Relaxed structures from a DFT study of O on Se's site next to a vacancy of W in WSe2 (P63/mmc); 2H polytype, at the measured lattice

They can include metastable forms, forms that only their symmetry keeps from distorting, and reference structures, such as a clean host or a free molecule. Many lattices were held, and may come from another functional. Learned potentials proposed many of the starting structures, and made any amorphous part.

A supercell with the defect (1 O, 47 Se and 23 W atoms, charge -3, net moment 1 μB), relaxed in r2SCAN:
71
Lattice="-9.846 5.6846 0 -9.846 -5.6846 0 3.282 0 12.96" pbc="T T T"
Se -8.196 -4.737 1.564
Se -13.118 -1.902 1.554
Se -9.832 -1.895 1.56
Se -6.55 -1.896 1.562
Se -3.278 -1.893 1.559
Se -14.761 0.942 1.563
Se -11.48 0.943 1.563
Se -8.191 0.947 1.554
Se -4.912 0.943 1.553
Se -1.636 0.947 1.557
Se -9.838 3.792 1.558
Se -6.556 3.783 1.553
W -9.836 -3.79 3.232
W -6.554 -3.791 3.233
W -14.758 -0.955 3.231
W -11.476 -0.954 3.229
W -8.192 -0.949 3.232
W -4.911 -0.946 3.233
W -1.632 -0.95 3.232
W -13.118 1.896 3.23
W -9.832 1.893 3.225
W -6.549 1.894 3.227
W -3.272 1.893 3.229
W -8.191 4.736 3.228
Se -8.2 -4.738 4.908
Se -13.118 -1.902 4.905
Se -9.834 -1.9 4.907
Se -6.551 -1.895 4.904
Se -3.274 -1.898 4.903
Se -14.759 0.943 4.897
Se -11.475 0.943 4.897
Se -8.193 0.947 4.895
Se -4.91 0.95 4.906
Se -1.632 0.946 4.904
Se -9.834 3.787 4.897
Se -6.555 3.788 4.902
Se -1.644 -1.062 7.865
Se -13.146 1.835 8.028
Se -9.83 1.85 8.042
Se -9.858 -3.798 8.129
Se -6.536 -3.75 8.06
Se -11.486 -0.994 8.063
Se -14.819 -0.941 8.078
Se -8.164 -0.939 8.08
Se -4.838 -0.903 8.112
Se -6.606 1.928 8.062
Se -3.303 1.916 8.105
Se -8.285 4.772 8.102
W -8.183 -4.646 9.737
W -3.122 -1.97 9.663
W -13.153 -1.872 9.734
W -9.823 -1.878 9.742
W -6.513 -1.877 9.742
W -11.494 0.911 9.706
W -8.2 0.948 9.739
W -14.785 0.962 9.735
W -4.949 1.058 9.735
W -9.994 3.741 9.672
W -6.63 3.801 9.743
O -1.649 -1.224 10.694
Se -4.76 -0.908 11.336
Se -3.256 1.888 11.327
Se -8.361 4.771 11.349
Se -9.854 -3.798 11.359
Se -6.528 -3.751 11.42
Se -11.491 -0.967 11.393
Se -14.812 -0.933 11.398
Se -8.163 -0.933 11.405
Se -13.101 1.884 11.39
Se -9.88 1.891 11.385
Se -6.605 1.926 11.42

A supercell with the defect (1 O, 47 Se and 23 W atoms, charge -3, net moment 1 μB), relaxed in HSE06:
71
Lattice="-9.846 5.6846 0 -9.846 -5.6846 0 3.282 0 12.96" pbc="T T T"
Se -8.194 -4.736 1.576
Se -13.116 -1.901 1.568
Se -9.831 -1.895 1.572
Se -6.548 -1.894 1.575
Se -3.273 -1.893 1.574
Se -14.758 0.945 1.575
Se -11.478 0.945 1.575
Se -8.189 0.947 1.567
Se -4.909 0.946 1.568
Se -1.634 0.947 1.569
Se -9.835 3.793 1.571
Se -6.554 3.784 1.566
W -9.835 -3.79 3.231
W -6.552 -3.79 3.233
W -14.756 -0.952 3.23
W -11.474 -0.952 3.228
W -8.191 -0.948 3.231
W -4.909 -0.945 3.233
W -1.629 -0.948 3.234
W -13.116 1.897 3.231
W -9.83 1.894 3.226
W -6.548 1.895 3.227
W -3.269 1.895 3.23
W -8.19 4.737 3.228
Se -8.197 -4.737 4.893
Se -13.116 -1.899 4.892
Se -9.833 -1.899 4.892
Se -6.55 -1.894 4.891
Se -3.272 -1.896 4.891
Se -14.757 0.944 4.885
Se -11.473 0.944 4.885
Se -8.191 0.948 4.883
Se -1.629 0.948 4.893
Se -4.909 0.951 4.893
Se -9.832 3.788 4.886
Se -6.553 3.789 4.888
Se -1.646 -1.086 7.874
Se -13.15 1.827 8.039
Se -9.85 -3.791 8.146
Se -6.532 -3.745 8.069
Se -11.489 -0.994 8.07
Se -14.825 -0.939 8.091
Se -8.164 -0.938 8.095
Se -4.835 -0.897 8.127
Se -9.832 1.843 8.051
Se -6.613 1.933 8.069
Se -3.315 1.923 8.118
Se -8.293 4.779 8.119
W -8.174 -4.634 9.738
W -3.124 -1.983 9.664
W -13.154 -1.862 9.733
W -9.829 -1.867 9.742
W -6.51 -1.877 9.742
W -11.496 0.905 9.705
W -14.79 0.962 9.734
W -8.2 0.951 9.738
W -4.96 1.069 9.735
W -9.998 3.726 9.672
W -6.635 3.801 9.741
O -1.653 -1.246 10.681
Se -4.762 -0.904 11.32
Se -3.272 1.901 11.316
Se -8.364 4.776 11.333
Se -9.839 -3.784 11.352
Se -6.522 -3.746 11.411
Se -11.495 -0.965 11.384
Se -14.818 -0.932 11.383
Se -8.162 -0.93 11.39
Se -13.105 1.875 11.378
Se -9.881 1.882 11.374
Se -6.614 1.932 11.41

A supercell with the defect (1 O, 47 Se and 23 W atoms, charge -3, net moment 1 μB), relaxed in PBEsol:
71
Lattice="-9.846 5.6846 0 -9.846 -5.6846 0 3.282 0 12.96" pbc="T T T"
Se -8.194 -4.74 1.562
Se -13.115 -1.907 1.551
Se -9.83 -1.898 1.557
Se -6.549 -1.9 1.567
Se -3.274 -1.897 1.563
Se -14.758 0.94 1.563
Se -11.478 0.941 1.562
Se -8.187 0.944 1.553
Se -4.91 0.942 1.559
Se -1.636 0.943 1.555
Se -9.835 3.788 1.557
Se -6.554 3.779 1.552
W -9.835 -3.793 3.233
W -6.553 -3.796 3.237
W -14.755 -0.958 3.234
W -11.473 -0.958 3.23
W -8.191 -0.952 3.236
W -1.628 -0.953 3.237
W -4.908 -0.949 3.24
W -13.115 1.893 3.235
W -9.829 1.89 3.229
W -6.547 1.892 3.233
W -3.269 1.892 3.234
W -8.189 4.733 3.231
Se -8.2 -4.741 4.914
Se -13.116 -1.904 4.913
Se -9.833 -1.906 4.913
Se -6.551 -1.899 4.912
Se -3.269 -1.9 4.914
Se -14.756 0.939 4.905
Se -11.473 0.938 4.903
Se -8.192 0.944 4.904
Se -4.907 0.949 4.917
Se -1.629 0.943 4.91
Se -9.832 3.783 4.906
Se -6.553 3.787 4.909
Se -1.645 -1.064 7.846
Se -13.148 1.834 8.015
Se -9.832 1.858 8.036
Se -6.544 -3.752 8.056
Se -11.483 -0.994 8.06
Se -14.82 -0.94 8.068
Se -8.167 -0.937 8.068
Se -4.839 -0.906 8.104
Se -6.608 1.929 8.051
Se -3.302 1.919 8.103
Se -8.278 4.769 8.089
Se -9.886 -3.808 8.152
W -8.183 -4.663 9.739
W -3.121 -1.973 9.655
W -13.161 -1.861 9.731
W -9.812 -1.871 9.744
W -6.52 -1.872 9.737
W -11.497 0.916 9.7
W -8.203 0.947 9.733
W -14.785 0.965 9.729
W -4.955 1.057 9.729
W -9.981 3.752 9.669
W -6.628 3.803 9.738
O -1.649 -1.219 10.677
Se -4.765 -0.911 11.33
Se -3.26 1.902 11.325
Se -9.843 -3.782 11.377
Se -6.531 -3.75 11.417
Se -11.491 -0.961 11.392
Se -14.814 -0.928 11.399
Se -8.159 -0.925 11.411
Se -13.106 1.883 11.388
Se -9.878 1.894 11.379
Se -6.606 1.926 11.418
Se -8.349 4.765 11.356

A supercell with the defect (1 O, 47 Se and 23 W atoms, charge -3, net moment 1 μB), relaxed in RPBE:
71
Lattice="-9.846 5.6846 0 -9.846 -5.6846 0 3.282 0 12.96" pbc="T T T"
Se -8.194 -4.738 1.537
Se -13.116 -1.906 1.525
Se -9.832 -1.897 1.532
Se -6.547 -1.897 1.535
Se -3.277 -1.895 1.532
Se -14.76 0.94 1.537
Se -11.479 0.941 1.538
Se -8.187 0.945 1.525
Se -4.912 0.941 1.527
Se -1.637 0.945 1.528
Se -9.836 3.79 1.532
Se -6.555 3.778 1.525
W -9.835 -3.792 3.228
W -6.554 -3.794 3.231
W -14.756 -0.958 3.228
W -11.475 -0.957 3.227
W -8.191 -0.951 3.229
W -1.631 -0.952 3.229
W -4.909 -0.947 3.231
W -13.117 1.895 3.228
W -9.829 1.89 3.223
W -6.547 1.892 3.226
W -3.272 1.892 3.227
W -8.189 4.735 3.225
Se -8.202 -4.738 4.931
Se -13.119 -1.905 4.93
Se -9.833 -1.904 4.929
Se -6.551 -1.898 4.926
Se -3.271 -1.899 4.927
Se -14.758 0.94 4.919
Se -11.475 0.94 4.918
Se -8.193 0.944 4.918
Se -4.909 0.949 4.931
Se -1.631 0.944 4.923
Se -9.834 3.784 4.919
Se -6.555 3.786 4.923
Se -1.643 -1.044 7.849
Se -6.543 -3.754 8.038
Se -11.483 -0.987 8.041
Se -13.145 1.844 8.008
Se -9.833 1.865 8.027
Se -6.605 1.923 8.039
Se -9.889 -3.814 8.128
Se -14.814 -0.943 8.054
Se -8.172 -0.941 8.055
Se -4.843 -0.908 8.091
Se -3.294 1.912 8.087
Se -8.273 4.767 8.075
W -8.186 -4.663 9.739
W -3.124 -1.96 9.671
W -13.151 -1.868 9.735
W -9.824 -1.879 9.746
W -6.522 -1.877 9.744
W -11.496 0.918 9.711
W -8.204 0.946 9.742
W -14.785 0.963 9.736
W -4.949 1.052 9.736
W -9.979 3.76 9.681
W -6.624 3.799 9.744
O -1.648 -1.193 10.714
Se -3.237 1.881 11.336
Se -9.865 -3.806 11.387
Se -6.536 -3.756 11.442
Se -11.49 -0.961 11.42
Se -14.807 -0.935 11.424
Se -8.168 -0.935 11.435
Se -4.771 -0.913 11.363
Se -13.107 1.888 11.417
Se -9.877 1.899 11.41
Se -6.601 1.921 11.445
Se -8.345 4.768 11.382
